Computed values

Compound	Method	Remark	Mass density [g/cm³]	Elastic modulus (E) [GPa]	Average coordination number of the cations	Average nearest-neighbor bond length [angstrom]	ΔE_form [eV atom⁻¹]
a-Hf–Ba–Ti–O (15.2 at.% Hf, 13.6 at.% Ba, 9.1 at.% Ti and 62.1 at.% O)	r2SCAN+rVV10	a learned potential made the glass	6.447	81.7	6.35	2.358	-3.51